Crystal & System & Theory & max. displacement in the slab as the SiF group gets clear [angstrom] \\
\hline
p(2×2)-reconstructed Si(100) slab (initially adsorbate-free, tilted dimers) with F added at a surface density of 1.7 nm⁻² & recoil ejection of SiF from the surface, T = 0 K, supercell area 1.18 nm², one trajectory following a 8.285 eV outward normal recoil of the whole SiF species, with its Si atom 1.51 Å deeper than the topmost atom and 3 Si–Si bonds to the surface & r2SCAN molecular dynamics & 1.16 \\